ZnAl10O16 (R3m)
functional: r2SCAN+rVV10
total magnetic moment per atom: 0.00 μB per atom

CNTi2 (P4/mmm)
functional: r2SCAN
total magnetic moment per atom: 0.00 μB per atom

Sb2SeY3 (Immm)
functional: r2SCAN
total magnetic moment per atom: 0.00 μB per atom

ScMgAl (P63/mmc)
functional: r2SCAN
total magnetic moment per atom: 0.00 μB per atom